Simulation summary

- α-cristobalite SiO2(101) with 4.9 single silanols per nm², band of the O-H stretch of hydrogen-bonded OH bonded to Al and Si (one mode per cell) at the reacting site after the step O-SiMe3* + AlCl3 → O-AlCl2* + SiMe3Cl (earlier: SiMe3(NMe2) binds at O-H and loses NMe2 as HNMe2), 1.6 nm² cell: r²SCAN+rVV10 (remark: the product may have lower forms) mean length of the stretching bonds 0.989 Å, Cartesian force constant between the bond's two atoms (along the bond) 38.4 eV/Å², hydrogen-bond length from H to O 2.01 Å
- a-InGaZnO₄ with 6.9 surface OH sites per nm², band of the O-H stretch of hydrogen-bonded OH bonded to Mo (one mode per cell) at the reacting site after the step O-MoO2Cl* + H2O → O-MoO2(OH)* + HCl (earlier: MoO2Cl2 binds at O-H and loses Cl as HCl), cell covering 1.2 square nanometres: DFT (PBEsol) (remark: one small patch, and a learned potential made the glass; the product may have lower forms) mean length of the stretching bonds 1.173 Å
- hydroxylated β-Ga₂O₃(010) bearing 5.8 terminal OH and 5.8 μ-OH per nm², band of the antisymmetric Ga-O stretch of OH bonded to two Ga (mixed with the Ga-O stretch of OH bonded to Ga; 8 modes per cell), cell covering 1.4 square nanometres: r²SCAN+rVV10 mean length of the stretching bonds 1.892 Å
- β-Si3N4(0001) with 6.0 NH2 and 6.0 NH per nm², band of the N-H stretch of weakly hydrogen-bonded NH bonded to two Si (2 modes per cell) at the reacting site before the step Ru(chd)(CO)3 → Ru(chd)(CO)2* + CO (chd = 1,3-cyclohexadiene), 1.5 nm² cell: rev-vdW-DF2 mean length of the stretching bonds 1.032 Å
- hydroxyl-terminated α-Al₂O₃(0001) (15.3 μ-OH/nm²), band of the O-H stretch of weakly hydrogen-bonded OH bonded to two Al (the lower in wavenumber of 2 such; one mode per cell) at the reacting site before the step O-SiMe3* + ZnEt2 → O-ZnEt* + SiMe3Et (earlier: SiMe3(NMe2) binds at O-H and loses NMe2 as HNMe2), cell covering 1.4 square nanometres: r²SCAN+rVV10 mean length of the stretching bonds 0.957 Å, Cartesian force constant between the bond's two atoms (along the bond) 50.4 eV/Å², hydrogen-bond length from H to C 2.28 Å
- Ru(0001) + 1/4 ML O (hcp hollows, 2×2), band of the C-C stretch of CH bonded to two C and Pt (mixed with the bend of CH bonded to two C and Pt; C-C stretch of CH3 bonded to C; the 3rd highest in wavenumber of 3 such; one mode per cell) at the reacting site after the step Pt(MeCp)Me3 → Pt(MeCp)Me2* + Me*, cell covering 1.0 square nanometres: rev-vdW-DF2 (remark: the product may have lower forms) mean length of the stretching bonds 1.429 Å
- Si(100)-2×1 saturated with one NH₂ and one H per dimer (NH₂ groups aligned on one side of the row), band of the Si-H stretch of SiH bonded to three Si (one mode per cell) at the reacting site before the step N-H* + Hf(NEtMe)4 → N-Hf(NEtMe)3* + HNEtMe, cell covering 1.2 square nanometres: DFT (PBEsol) mean length of the stretching bonds 1.512 Å
- bare monoclinic HfO2(-111), band of the antisymmetric Mo-Cl stretch of Cl bonded to Hf and Mo (mixed with the skeletal bend at Mo bonded to four Cl and two O; one mode per cell) at the reacting site after the step MoCl5 → MoCl4* + Cl*, 1.3 nm² cell: DFT (PBEsol) (remark: the product may have lower forms) mean length of the stretching bonds 2.391 Å